Simulation summary

We ran r2SCAN meta-GGA on a Zn atom (bonded to 4 O; 3.25 Å from the defect) at an O vacancy (charge 0; the missing O was bonded to 2 In and 2 Zn; nearest metals Zn at 1.7 Å, In at 2.1 Å, In at 2.1 Å, Zn at 2.7 Å and Zn at 3.3 Å) in amorphous oxide of In and Zn in the atomic ratio 1:2 (remark: not checked against measurements; a learned potential made the glass; it may ionize in a larger cell; with the core hole its sign may differ) and found that its initial-state Zn 1s binding-energy shift (relative to its element's mean in the defect-free film) is -0.07 eV and its initial-state Zn 1s binding-energy shift (relative to the same atom without the defect) is 0.02 eV.
When a Zn atom (bonded to 4 O; 3.15 Å from the defect) at an O vacancy holding one H (charge +1; as H on metal; the missing O was bonded to 3 In and 1 Zn; nearest metals In at 2.0 Å, In at 2.1 Å, Zn at 2.5 Å, In at 2.6 Å and Zn at 3.2 Å) in amorphous In-Ga-Zn-O (In:Ga:Zn = 2:1:3) is calculated with r2SCAN meta-GGA (remark: not checked against measurements; a learned potential made the glass; without the cell's charged background, about 0.2 eV higher per unit of positive charge; with the core hole its sign may differ), the initial-state Zn 1s binding-energy shift (relative to its element's mean in the defect-free film) is -0.06 eV and the initial-state Zn 1s binding-energy shift (relative to the same atom without the defect) is 0.13 eV.